gas-phase ion-pair formation e⁻ + GeMe2(NH2) → GeMe(NH2)⁺ + CH3⁻ + e⁻
functional: B2GP-PLYP-D3(BJ)//ωB97X-D3(BJ)
remark: not checked against measurements
reaction threshold energy from thermochemistry at 0 K: 9.62 eV

amorphous ternary oxide containing indium and zinc in a mole ratio of 1 to 3, Zn atom (with a share of the trapped electrons; neighbours O at 1.93, 1.95 and 2.08 Å; nearest metal Zn at 2.44 Å; 1.69 Å from the defect) at an O vacancy holding one H (charge -1; as H on metal; the missing O was bonded to 4 Zn; nearest metals Zn at 1.3 Å, Zn at 1.7 Å, Zn at 1.7 Å, Zn at 2.8 Å and In at 3.3 Å)
functional: r2SCAN ΔSCF
remark: not checked against measurements; a learned potential made the glass; it may ionize in a larger cell; metals trap two of the electrons, and in HSE06 such forms are almost never as stable as charge +1; includes a lasting rearrangement of the glass; without the cell's charged background, about 0.2 eV higher per unit of positive charge
ΔBE(Zn 2p) relative to the Zn mean in the defect-free film: -0.24 eV

α-cristobalite SiO2(101) with 4.9 single silanols per nm², etch step (*O)3SiF + H2O(g) + H2O(g) → (*O)2SiF(OH) + *OH + H2O(g) (H2O breaking the Si-O back bond, with a second H2O as the proton's relay), 1.63 nm² cell
functional: r2SCAN+rVV10
remark: this method missed its lab check on barriers; a better way to the gas may need less
overall Ea (max. rise from any state to a later one, incl. desorption): 1.49 eV

monoclinic ZrO2, H–F complex (H_{i}–F_{i}), charge -1, spin 1/2, about C1 symmetry, nucleus: Zr with 7 O at 2.11 to 2.30 Å and 1 H at 2.43 Å, with the most spin
functional: PBEsol on HSE06 geometries
remark: hardly checked against measurements for such a metal; this charge is never the stable one; the orbital term is left out, and may be large; the isotropic part lacks core polarization
Zr-91 spin-dipolar hyperfine constant A_dip (A∥ = A_iso + 2A_dip): -8.46 MHz

the reaction Mo(CH2CHCH2)Cp(CO)* → Mo(CH2CHCH2)(Cp)* + CO* on Mo(321)
functional: harmonic transition-state theory on rev-vdW-DF2
remark: this method missed its lab check on barriers; the barrier may be too low, as DFT didn't follow the whole path
base-10 logarithm of the forward reaction rate constant in s⁻¹ at 200 °C: 5.7
base-10 logarithm of the forward reaction rate constant in s⁻¹ at 300 °C: 7.0
base-10 logarithm of the forward reaction rate constant in s⁻¹ at 400 °C: 8.0
lg(k_rev/s⁻¹) at 300 °C, site-normalised, unit coverages: 5.6

Si(100)-(2×1), with one H on each dimer atom, reaction PCl3 → PCl2* + Cl*, 1.18 nm² cell
functional: HSE06-D3(BJ)//r2SCAN+rVV10
remark: r2SCAN+rVV10 missed its lab check on barriers
activation energy Ea referenced to the adsorbed state: 1.47 eV
transition-state energy relative to the separated reactants: 1.00 eV

polar orthorhombic (Pca21) HfO2 with Si on 6.25% of the cation sites and Ce on 6.25% of the cation sites, stress-free, one quasi-random Hf28Si2Ce2O64 cell
functional: LDA
remark: not checked against measurements
tr(ε∞)/3: 5.23

amorphous InGaZnO4 of low density (4.75 g/cm³), O atom (bonded to 1 In, 1 Ga and 1 Zn; 3.21 Å from the defect) at an O vacancy holding one H (charge -1; as H on metal; the missing O was bonded to 1 In and 2 Ga; nearest metals Ga at 1.6 Å, Ga at 1.8 Å, In at 2.3 Å, Zn at 3.2 Å and Zn at 3.2 Å)
functional: r²SCAN
remark: such values missed their lab check; a learned potential made the glass; metals trap two of the electrons, and in HSE06 such forms are almost never as stable as charge +1
¹⁷O NMR quadrupolar coupling parameter C_Q: 5.30 MHz
asymmetry parameter of the nuclear quadrupole interaction: 0.50

regular Si-O bond near the interface of HfO2/SiO2 on Si0.75Ge0.25(001) strained to Si, 0.5 Å into the amorphous SiO2 from interface 1, the upper (001) face of Si0.75Ge0.25 against SiO2, total charge 0, reaction: Si-O + NH3 → Si-NH2 + H-O
functional: HISS
remark: one path at one site in one model; may include a change elsewhere in the stack; not checked against measurements
EIS − E(site⁰) − E(NH3, gas): -1.82 eV
relative energy of the transition state (zero: separated neutral site and NH3 gas molecule): 1.32 eV

excess In atom in non-crystalline Ta2O5, charge state +3, averaged over cells
functional: HSE06 on r2SCAN geometries
remark: not checked against measurements; a learned potential made the glass
barrier for 10 Å migration out of its deepest site: 2.11 eV

gas-phase dissociative electron attachment e⁻ + GaF3(NHMe2) → GaF3⁻ + HNMe2
functional: r2SCAN-D4//ωB97X-D3(BJ)
remark: not checked against measurements
reaction threshold energy from thermochemistry at 0 K: -0.07 eV

single gas-phase pair of neutral Ge and Xe atoms, lowest electronic state found, unrestricted calculation
functional: scalar-relativistic r2SCAN
remark: spin-contaminated, so the true ground state's may differ
net unpaired electron count at an internuclear distance of 0.35 Å: 0.00
net unpaired electron count at an internuclear distance of 0.4 Å: 0.00

clean (111) surface of platinum, one impact of a neutral 6.8 eV Xe atom, incident at 30° from the normal, on a line that passes 0.39 Å from Pt at the top and 0.99 Å from Pt 2.3 Å below the top, slab at 0 K, depths below the host's highest atom, negative above it
functional: r2SCAN molecular dynamics
remark: one trajectory, not a mean
instantaneous slab kinetic energy (t = 1.3 fs): 0.00 eV
instantaneous slab kinetic energy (t = 24 fs): 0.00 eV
instantaneous slab kinetic energy (t = 44.4 fs): 0.00 eV
instantaneous slab kinetic energy (t = 65 fs): 0.00 eV
instantaneous slab kinetic energy (t = 87 fs): 0.15 eV
instantaneous slab kinetic energy (t = 97.5 fs): 0.99 eV

HfO2 in non-crystalline form, reaction Hf-O + H2 → Hf-H + H-O of one molecule with one Hf-O bond, reaction at one typical 2 Å bond, where the attacked Hf has 5 O ligands and the departing O binds 4 Hf at 102°, 108° and 123° to that bond
functional: rev-vdW-DF2 on r2SCAN+rVV10 geometries
remark: barely checked against measurements; a learned potential made the glass; other bonds change too; probably about 0.2 eV too low, to judge by coupled cluster on molecules; the search is unsure in glasses with a metal; includes the molecule's move from another atom, where it may react more easily; the attacked bond doesn't fully break; a higher saddle may lie on the way
reaction barrier measured from the molecule's most stable state beside the bond: 0.73 eV

H_i near the SiO2/GaN interfaces (polar faces of GaN), depth 2.4 Å in amorphous SiO2 from interface 2 (N-polar (000-1) GaN/a-SiO2), q = +1: bonded to 1 O, q = -1: bonded to 1 Ga
functional: HISS
remark: one site in one model; shallow levels aren't counted; its depth differs with its charge
stable charge state at the VBM of GaN: 1 e
equilibrium charge state with EF at the conduction band edge of GaN: -1 e

bond-breaking step HCOOH* → COOH* + hydrogen adatom on rhodium (111) with a preadsorbed CO density of 9.9 nm⁻², slab cell with a surface area of 1.01 nm²
functional: optB88-vdW//rev-vdW-DF2
remark: the same calculation in rev-vdW-DF2 missed its lab check on clean surfaces' barriers
intrinsic activation energy of the surface step, from the adsorbed reactant: 1.30 eV
ETS − E(separately adsorbed products): 0.83 eV
Ea,app (from the gas-phase reactant): 0.33 eV

bare W(110), reaction HfCp(NMe2)3 → Hf(C5H5)(NMe2)2* + NMe2* (HfCp(NMe2)3 = (cyclopentadienyl)tris(dimethylamido)hafnium) at a full inhibitor layer of butylphosphonic acid (bound by BuPO3H2 → PC4H10O3* + ½ H2; 5.4 per nm²), less one molecule per cell,, 1.48 nm² cell
functional: rev-vdW-DF2//r2SCAN+rVV10
remark: not checked against measurements; a surface atom is drawn up, over an unknown barrier; from a constrained structure, not a true saddle; the inhibitors move aside, over an unknown barrier; the reference layer relaxed to a lower form
transition-state energy relative to the separated reactants: 9.19 eV
activation energy Ea referenced to the adsorbed state: 9.69 eV
transition-state energy difference between the inhibited and uninhibited surfaces (inhibited − uninhibited, each at its best site): 11.57 eV

wurtzite ZnO, N–Ga complex (N_{O}–Ga_{Zn}), charge state 0
functional: r²SCAN
average Bader charge of 2 Zn atoms 3.8 Å from the defect center: 1.27 e
net atomic charge from Bader analysis for one Zn atom 4.1 Å from the center of the defect: 1.27 e

gaseous SnH3Cl, name: chlorotrihydridotin
functional: binary-encounter-Bethe (BEB) theory on Hartree-Fock orbitals with an ωB97M-V threshold
remark: not checked against measurements
total ionisation cross section σ_ion for 12 eV electrons: 0.236 Å²
total ionisation cross section σ_ion for 15 eV electrons: 1.45 Å²
total ionisation cross section σ_ion for 20 eV electrons: 3.71 Å²
total ionisation cross section σ_ion for 30 eV electrons: 6.52 Å²
total ionisation cross section σ_ion for 50 eV electrons: 8.32 Å²
total ionisation cross section σ_ion for 70 eV electrons: 8.41 Å²

Ag self-diffusion along the Σ17 (410)[001] symmetric tilt grain boundary in fcc Ag
functional: GGA-PBEsol
remark: the same calculation in r2SCAN missed its lab check
sum of migration energy along [001] and any defect formation energy: 0.26 eV
sum of migration energy along [1-40] and any defect formation energy: 0.90 eV

amorphous WO3, OH coverage 4.1 nm⁻² (native WOx model), dicarbonyl(cyclopentadienyl)(ethyl)ruthenium adsorbed, 1.46 nm² surface unit cell, gas-phase pressure of 10 Pa
functional: transition-state theory on HSE06-D3(BJ)//r2SCAN+rVV10
remark: not checked against measurements; one patch of a glass that a learned potential made
base-10 logarithm of the equilibrium fractional coverage of the intact adsorbate at 250 °C, without reactions: -5.9

reaction Ru(tmm)(CO)3(g) + 11 O3(g) → Ru(s) + 4 CO2(g) + 3 CO(g) + 11 O2(g) + 3 H2O(g), tmm: trimethylenemethane
functional: r2SCAN+rVV10//rev-vdW-DF2
remark: this method missed its lab check, putting depositions too far uphill
ΔEel for the reaction: -40.21 eV
ΔG at 200 °C with each gas at 1 bar: -46.37 eV
ΔG at 300 °C with each gas at 1 bar: -47.66 eV
ΔG at 400 °C with each gas at 1 bar: -48.93 eV

Al2O3 in non-crystalline form, one N2 molecule, lowest-energy interstitial site of one cell, centre 2.35 Å from the nearest pristine host atom, shortest contact with the host N···Al 2.20 Å, static configuration
functional: r2SCAN+rVV10
remark: a learned potential made the glass; for the intact gas, which may also react with the glass
net charge of the molecule from Bader analysis: -0.16 e
length of the intramolecular bond (r_intra): 1.112 Å
largest atomic displacement u_max (glass atoms only): 0.36 Å
E_strain (glass): 0.48 eV

TiN (titanium nitride) in Fm-3m, No. 225, step running along the [010] direction on the (100) facet, unreconstructed, monatomic step, from vicinal (501), terrace width 10.5 Å
functional: r2SCAN+rVV10 on rescaled PBEsol geometries
remark: rough, as it depends on the slab's thickness; such dipoles came out smaller than the few measured ones
step dipole per period along the edge (positive values lower the work function): -0.008 D